First-principles data

Formula & Space group & Case & Method & Remark & Result \\
\hline
Hf$_4$TiN$_5$ & C2/m, no. 12 & neutral Hf-site vacancy (site 2 of 2), 30 atoms per supercell & DFT-PBEsol & - & mean radial displacement of the defect's first coordination shell (positive outward) 0.083 angstrom; maximum host-atom displacement 0.140 angstrom \\
VWSi$_4$(0 1 0) surface & Cmmm, no. 65 & thickness t = 3.9 Å & r2SCAN+rVV10 & - & density of states within about 0.2 eV of the Fermi energy 1.119 states/eV per atom \\
PtPdSi & F$\bar{4}$3m, no. 216 & neutral Si interstitial, 24 atoms per supercell & DFT-PBE & - & maximum host-atom displacement 0.074 angstrom \\
CdCl2-type cobalt dichloride & - & 2D form, 4-layer slab & rev-vdW-DF2 & - & cleavage energy E$_{cl}$ 0.25 J m⁻² \\
W$_2$MoSi$_6$(0 0 1) surface & C222, no. 21 & thickness t = 6.6 Å & HSEsol & - & WF 4.41 eV \\
niobium monoxide & Pm$\bar{3}$m, no. 221 & - & DFT-PBEsol & - & density of states within about 0.4 eV of the Fermi energy 0.401 states/eV per atom \\
Ge$_2$Sb$_4$SeTe$_7$ & P1, no. 1 & - & DFT (r2SCAN) & - & calculated largest E$_g$ near the Fermi energy 0.297 eV; calculated HOMO-LUMO energy gap ΔE$_{HL}$ 0.297 eV \\
HfVO$_4$(0 0 1) surface & P2$_1$, no. 4 & thickness t = 5.0 Å & hybrid DFT (HSE06) & - & VBM depth below vacuum 4.60 eV \\
InAl2N3 & P3m1 & Ga substituting for Al (site 1 of 4), 1 in 12 & DFT-PBEsol & - & lattice constant a 3.248 angstrom; cell length c 15.91 angstrom; average bond length at the dopant site (4 nearest neighbors) 1.983 angstrom; change in cell volume per atom 0.445 % \\
cubic rhenium trioxide & - & neutral C interstitial defect, 32 atoms per supercell & DFT (LDA) & doubtful & density of states within about 0.4 eV of the Fermi energy 0.270 states/eV per atom \\
FeCo$_3$ & C2/c, no. 15 & - & DFT-PBEsol & - & density of states within about 0.2 eV of the Fermi energy 0.964 states/eV per atom; near-E$_F$ spin polarization -59.84 %; maximum atom-resolved spin moment 2.461 Bohr magnetons \\
MnFe$_2$Al & Immm, no. 71 & (100) biaxial strain ε = +0.75% (a {110} plane of the underlying cubic structure) & DFT-PBEsol & - & maximum atom-resolved spin moment 2.105 Bohr magnetons \\